Formula & Space group & Case & Functional & Result & measured \\
\hline
rutile GeO2 & P42/mnm & +4.5% shear strain between [110] and [001] & GW (G0W0 from PBEsol) & calculated E$_{gap}$ 3.08 eV & unstrained GeO2 (rutile, P42/mnm): band gap 4.6 eV \\
Ga1 N3 Sc2 & P3m1, No. 156 & - & r2SCAN meta-GGA & heat of formation -1.44 eV atom⁻¹ & - \\
Nb2SiN & P4/mmm & - & TPSS & calculated E$_{gap}$ 0.00 eV & - \\
Al1 Fe1 Mn1 Sb1 & P2$_1$, No. 4 & +1.5% uniaxial strain along [001] & GGA-PBE & maximum first-shell bond length around aluminum 3.148 Å; mean strain normal to the load axis -0.337 % & - \\